Y<sub>5</sub>Pt<sub>2</sub>Ag (space group Fmmm, orthorhombic), Co replacing Pt, 1 in every 8 substituted by r2SCAN => mean density of states in a window of roughly ±0.4 eV centred on E<sub>F</sub> 0.958 states/eV per atom
ScFeGe (space group P4/nmm, tetragonal), neutral Sc-on-Ge antisite, 24-atom simulation cell by r2SCAN => mean density of states in a window of roughly ±0.4 eV centred on E<sub>F</sub> 0.604 states/eV per atom, spin polarization near the Fermi level -28.61 %, net spin magnetisation per cell 17.56 μ_B, maximum local spin moment 2.813 μ_B
LaScGa<sub>2</sub> (space group P4/mmm, tetragonal) by PBEsol => mean density of states in a window of roughly ±0.4 eV centred on E<sub>F</sub> 0.624 states/eV per atom
Au<sub>3</sub>In<sub>3</sub>S<sub>3</sub>TeSe<sub>2</sub> (space group Cm, monoclinic) by GAM (remark: doubtful: this method may have relaxed the cell to another structure than the given one) => mean density of states in a window of roughly ±0.4 eV centred on E<sub>F</sub> 0.256 states/eV per atom, formation energy referenced to the R3m phases of AuInSTe and AuInSSe -1.988 meV/atom